Simulation summary

We ran r2SCAN on Ba2Br5K in P21/c, monoclinic and found that its theoretical Eg (direct) is 5.04 eV.
When Ga2Mg3S6 in R3, rhombohedral is calculated with HSE06, the theoretical Eg (direct) is 3.25 eV.
We ran HSE06 on CuSe4TlY2 in R3m, rhombohedral and found that its theoretical Eg (direct) is 2.17 eV.
When CaLi2O2 in P-3m1, trigonal is calculated with r2SCAN, the theoretical Eg (direct) is 4.82 eV.